At the r2SCAN meta-GGA level, the (110) surface plane of YPS (Y<sub>2</sub>Si<sub>2</sub>O<sub>7</sub>) in Fd-3m, cubic (remark: may be polar) shows a surface energy of 1.52 J/m2.
At the Boltzmann equation in PET-MAD, on a structure that the potential relaxed and DFT didn't level, CuBe30AlTe32 in P-43m (temperature: 300) shows a direction-averaged lattice thermal conductivity at 300 K from the phonon BTE with a machine-learning interatomic potential of 26.34 W m-1 K-1, a lattice thermal conductivity along the most conductive direction at 300 K from the Boltzmann transport equation with a machine-learned potential of 26.34 W m-1 K-1, a Boltzmann-transport lattice thermal conductivity κ<sub>l</sub> along the poorest-conducting direction at 300 K from a machine-learned force field of 26.34 W m-1 K-1, a MLIP-based Boltzmann-transport lattice thermal conductivity anisotropy (highest/lowest direction) at 300 K of 1.00, an average lattice thermal conductivity without isotope scattering at 300 K from the Boltzmann transport equation with a machine-learned interatomic potential of 31.16 W m-1 K-1 and a MLIP-BTE average phonon linewidth normalized by frequency at 300 K of 0.34 %.
At the r2SCAN+rVV10 level, PbBi<sub>4</sub>Sb<sub>4</sub>Se in I4, tetragonal shows a visible light transmittance of a film 10 nm thick of 11 %, a localized surface plasmon resonance quality factor −ε<sub>1</sub>/ε<sub>2</sub> at 633 nm of 0.61, an optical reflectance for 633 nm light of 81 %, a reflectance difference between polarizations at 633 nm of 14 points, an avg. imaginary dielectric constant from band-to-band transitions (800–2500 nm) of 88.4 and a volume-normalized absorption cross-section of a small spherical particle in water, averaged over λ = 700–1350 nm of 1.2 μm² per μm³.
According to r2SCAN meta-GGA, RuNbO<sub>5</sub> in P-1, triclinic has a largest site-resolved magnetic moment of 1.28 μ_B, a volume magnetization μ<sub>0M</sub> of 0.00 T and an energy by which FM order is favored over the best competing order of -113 meV per magnetic atom.
According to r2SCAN+rVV10, Ag2ZnSnTe4 in I-4 has an E<sub>form</sub> of -0.23 eV per atom.
According to r2SCAN+U, Pt2TiO6 in Pnma has a κ<sub>ph</sub>,a (300 K, r2SCAN+U BTE) of 18.48 W m-1 K-1, a κ<sub>lat</sub>,b (300 K, BTE, r²SCAN+U) of 38.39 W m-1 K-1, a c-axis lattice thermal conductivity at 300 K from the Boltzmann transport equation with r2SCAN+U of 15.44 W m-1 K-1, a r2SCAN+U Boltzmann-transport lattice thermal conductivity κ<sub>l</sub> along the highest-κ direction at 300 K of 38.39 W m-1 K-1, a phonon mean free path at 50% cumulative lattice thermal conductivity at 300 K (BTE, r2SCAN+U) of 130.2 nm and an average κ<sub>L</sub> at 300 K without isotope scattering (r2SCAN+U, phonon BTE) of 24.28 W m-1 K-1.
At the isotropic Eliashberg theory in r2SCAN level, V<sub>3</sub>BN in Cmcm, orthorhombic (spin-orbit: if heavy) shows an isotropic Eliashberg T<sub>c</sub> (r2SCAN, SOC-corrected where applicable) of 0.7 K.
According to r2SCAN+rVV10, Zn<sub>5</sub>(CN<sub>2</sub>)<sub>4</sub>(OH)F in Imm2, orthorhombic has a density of 3.41 g cm⁻³, a decomposition energy ΔE<sub>d</sub> (compound minus competing phases) of 40 meV/atom and a cohesive energy per atom of 4.65 eV per atom.
According to r2SCAN meta-GGA, LaNb<sub>11</sub>WO<sub>29</sub> in Cm, monoclinic has a cell volume per atom of 13.8 Å^3/atom.
According to r2SCAN meta-GGA, IrPtP4 in Pbca has a G of 139 GPa and a Young's modulus of elasticity of 338 GPa.
According to r2SCAN+rVV10 with the gap of HSE06, with independent particles, SbAsO<sub>3</sub> in P2<sub>1</sub>/c, monoclinic has a film k at 193 nm of 1.17 and a film refractive index at 193 nm of 2.26.
At the r2SCAN meta-GGA level, CoRuPS in Pmn2<sub>1</sub>, orthorhombic shows a density of 6.80 g cm⁻³, a decomposition energy ΔE<sub>d</sub> (compound minus competing phases) of 174 meV/atom, a cohesive energy per atom of 4.77 eV per atom and an electronic density of states at the Fermi level N(E<sub>F</sub>) of 0.08 per eV per atom.
According to r2SCAN+rVV10, Ba<sub>2</sub>SiP<sub>4</sub> in I-42d, tetragonal has a net magnetic moment μ of 0.00 μB per atom.
According to r2SCAN+rVV10, InNbO<sub>2</sub>F<sub>2</sub> in Pca2<sub>1</sub>, orthorhombic has a cell volume per atom of 15.4 Å^3/atom.
According to r2SCAN meta-GGA, Fe<sub>3</sub>Co<sub>3</sub>Ni<sub>2</sub> in Pmmm, orthorhombic has a B<sub>0</sub> of 192 GPa.
At the r2SCAN with independent particles and HSE06's gap, at long wavelengths level, Ca<sub>9</sub>Hg<sub>11</sub>O<sub>20</sub> in P-1, triclinic (gap: HSE06, wavelength: 589, thickness: 500) shows a zero-frequency IPA refractive index n(0) of 1.81 and a zero-frequency birefringence at the independent-particle level of 0.135.
According to r2SCAN meta-GGA, Li<sub>4</sub>CoGa<sub>2</sub> in R-3m, rhombohedral has a B<sub>0</sub> of 41 GPa.
At the r2SCAN meta-GGA level, Ti<sub>2</sub>BeB<sub>3</sub> in P6/mmm, hexagonal shows a cell volume per atom of 9.1 Å^3/atom.
According to AMSET without the carriers' screening of phonons (r2SCAN's bands fitted to HSE06's, with spin-orbit coupling), WRe2Te4 in P-1 (temperature: 600, bands: hse06, carriers: electrons, doping: 19) has a Seebeck coefficient calculated with AMSET at 600 K and an electron concentration of 10¹⁹ cm⁻³ of -461 uV/K, an n-type PF_max at 600 K calculated with AMSET of 33.1 μW/(cm K²), a peak n-type thermoelectric power factor S²σ at 600 K along the most favorable axis, from AMSET of 46.8 μW/(cm K²), an AMSET n-type PF_best/PF_worst at 600 K and the optimal doping for the best axis of 2.9 and a peak n-type ZT at 600 K with an assumed lattice thermal conductivity of 1.52.
At the r2SCAN+U level, Zr2WO6 in P42/nmc shows a cell volume per atom of 10.8 Å^3/atom.
According to r2SCAN meta-GGA, Ti4Rh3 in R-3 has a cell volume per atom of 14.8 Å^3/atom.
According to r2SCAN meta-GGA, wurtsalt ZnZrN2 in P3m1 (temperature: 300, grain: 20) has a highest principal lattice thermal conductivity (LTC) at 300 K from an r2SCAN phonon BTE calculation of 8.23 W m-1 K-1, an average LTC at 300 K excluding isotope scattering, from r2SCAN Boltzmann transport calculations of 8.00 W m-1 K-1, a four-phonon contribution to the total scattering rate of heat-carrying phonons at 300 K (BTE, r2SCAN) of 10.3 %, a Λ<sub>50</sub> at 300 K (phonon BTE, r2SCAN) of 20.7 nm, a lattice thermal conductivity κ<sub>a</sub> at 300 K from r2SCAN BTE calculations of 8.23 W m-1 K-1 and a r2SCAN lattice thermal conductivity κ<sub>L</sub> in the b direction at 300 K from the phonon Boltzmann equation of 8.23 W m-1 K-1.
According to r2SCAN+rVV10, Cu3AsS3 in R3c has a G of 23 GPa and a Young's modulus of elasticity of 59 GPa.
At the r2SCAN meta-GGA level, NaAg<sub>3</sub>Ni<sub>2</sub>O<sub>6</sub> in R-3c, rhombohedral shows a cell volume per atom of 11.5 Å^3/atom.
According to r2SCAN meta-GGA, Y5Si3O12N in P21/m has an energy separation to the next conduction band at the CBM of 0.32 eV, a minimum splitting between the top two valence bands near the VBM of 0.00 eV, a m<sub>h</sub>* along the lightest direction of 4.97 m_0, a highest hole effective mass in any crystal direction of 36.05 m_0, a splitting between the spin-up and spin-down valence band maxima of 0.00 eV and a splitting between the top two valence bands at the VBM of 0.14 eV.
At the r2SCAN+U level, Be<sub>18</sub>Al<sub>3</sub>CrO<sub>24</sub> in P-31m, trigonal (remark: the magnetic order is undecided) shows a largest site-resolved magnetic moment of 2.49 μ_B, a volume magnetization μ<sub>0M</sub> of 0.10 T and an energy by which FM order is favored over the best competing order of -1 meV per magnetic atom.
According to r2SCAN meta-GGA, KVS<sub>2</sub> in R-3m, rhombohedral has a G of 35 GPa and a Young's modulus of elasticity of 87 GPa.
At the HSE06 hybrid DFT level, Zn<sub>4</sub>GeAs<sub>4</sub> in P1, triclinic shows a calculated lowest direct bandgap of 0.41 eV.
At the r2SCAN+rVV10 level, Cs3Rb5(SH)4I4 in P4 shows a G of 9 GPa and a Young's modulus of elasticity of 23 GPa.
At the r2SCAN+rVV10 level, Pd5CuZnH3 in I4mm shows a net magnetic moment μ of 0.00 μB per atom.
According to vdW-DF-cx, MoSiSe<sub>4</sub> in P-3m1, trigonal has an E<sub>form</sub> of -0.50 eV per atom.
At the HSE06 hybrid DFT level, MgCd<sub>3</sub>Sb<sub>4</sub> in Pc, monoclinic shows a calculated bandgap energy of 0.64 eV.